PBEsol gives Ba2O3Sr [No. 71] a Debye temperature from elastic constants of 331.9 K.
PBEsol predicts that As7Ga6In [No. 119] has a Debye temperature from elastic constants of 314.8 K.
HSE06 gives NbP2Ti [No. 164] a Debye temperature from elastic constants of 592.3 K.
PBEsol gives C4Hf3Nb [No. 65] a Debye temperature from elastic constants of 600.8 K.
PBEsol gives Li2PbSnCl6 [R3] a Debye temperature from elastic constants of 171.7 K.
PET-OMat-S (machine-learned potential) predicts that MgGa2S3Te [P1] has a Debye temperature from elastic constants of 258.9 K.
PBEsol predicts that Li2O4Rb2Th [No. 12] has a Debye temperature from elastic constants of 267.0 K.
LDA gives AlCoTi [No. 107] a Debye temperature from elastic constants of 521.3 K.
PBEsol predicts that N2S2Sr5 [No. 12] has a Debye temperature from elastic constants of 291.6 K.
PBEsol gives Sr3In2SnGe [Imm2] a Debye temperature from elastic constants of 228.6 K.
PBEsol gives Mo3Nb [No. 63] a Debye temperature from elastic constants of 441.9 K.
SG4 gives MgSc2Sn [No. 123] a Debye temperature from elastic constants of 360.3 K.
LDA predicts that N2OTi2 [No. 36] has a Debye temperature from elastic constants of 405.8 K.
r²SCAN predicts that AlO4P [No. 63] has a Debye temperature from elastic constants of 847.6 K. In the lab, AlO4P (α-quartz type, P3121) shows a Debye temperature of 492.5 K (298 K, from elastic constants, ultrasonic pulse).
HSE06 predicts that ScZn2Ge [P4/mmm] has a Debye temperature from elastic constants of 399.4 K.
PBEsol predicts that Li2BaCaP2 [P-3m1] has a Debye temperature from elastic constants of 390.6 K.
r²SCAN gives Hf6In3Nb2V [No. 65] (remark: doubtful) a Debye temperature from elastic constants of 255.1 K.
PET-MAD-S 1.6 (machine-learned potential) gives Au3Cu2Ag [C2/m] a Debye temperature from elastic constants of 190.1 K.
PBEsol predicts that MgV2Se4 [C2/m] has a Debye temperature from elastic constants of 332.2 K.
PBEsol gives CN3Ru2Ta2 [No. 25] a Debye temperature from elastic constants of 564.4 K.
PBEsol predicts that BiSZn2 [No. 166] has a Debye temperature from elastic constants of 229.3 K.
PBEsol gives AgCdGeNaO4 [No. 82] a Debye temperature from elastic constants of 238.0 K.
HISS gives TaPt [P4/mmm] a Debye temperature from elastic constants of 358.1 K.
HSE06 predicts that Ba2H4Pd [No. 139] has a Debye temperature from elastic constants of 191.1 K.
GFN1-xTB (tight binding) predicts that In6NP5 [Pmm2] has a Debye temperature from elastic constants of 265.0 K.
PBEsol gives I6In2KY [No. 146] a Debye temperature from elastic constants of 73.21 K.
LC-ωPBE predicts that ordered RbBr0.75I0.25 [No. 65] has a Debye temperature from elastic constants of 128.4 K.
PBEsol gives Br6KPb2Tl [No. 146] a Debye temperature from elastic constants of 98.67 K.
BEEF-vdW gives NbAu [P4/mmm] a Debye temperature from elastic constants of 280.3 K.
HSE06 gives RuSi2Ti2 [No. 71] a Debye temperature from elastic constants of 570.0 K.
PBEsol gives HfO4Sn [No. 14] a Debye temperature from elastic constants of 492.1 K.
PET-OMat-S+D3(BJ) (machine-learned potential) predicts that ordered Ga1.5Al0.5NP [No. 8] has a Debye temperature from elastic constants of 506.4 K.